Simulation summary

Within r2SCAN, monoclinic SrCeH5 in Cc, #9 (remark: the magnetic order is undecided) is found to have a net magnetization of 0.14 Bohr magnetons per atom. Within r2SCAN, rhombohedral thallium antimony telluride in R-3m, #166 is found to have a formation energy from the elements of -0.25 eV atom⁻¹. FeSb2 in Pnnm was studied in r2SCAN, where its mass density equals 7.87 g/cm^3, its energy relative to the most stable decomposition products equals 74 meV per atom, its cohesive energy equals 3.18 eV atom⁻¹ and its electronic density of states at the Fermi level N(EF) equals 0.17 per eV per atom. Experiment gives it a density of 8.27 g/cm³ (marcasite, from X-ray cell). Within PBEsol, NiAs-type scandium monotelluride is found to have a shear modulus of elasticity of 37.6 GPa and a Young's modulus E of 96 GPa.